Calculated properties

In experiments on B1 W1 (α, tetragonal Bg α-MoB-type, I41/amd), the formation enthalpy is -63 kJ/mol (298 K). With PBE, we obtain for B1 W1 (P213) a formation energy of 0.15 eV/atom. In experiments on Fe1 Li1 O2 (β (Q_II), tetragonal), the Néel temperature is 42 K. Calculations on Fe1 Li1 O2 (I-42d) (transition: Néel) with r²SCAN+U fit to orders, Monte Carlo yield a T_N (fit to magnetic configurations) of 690 K.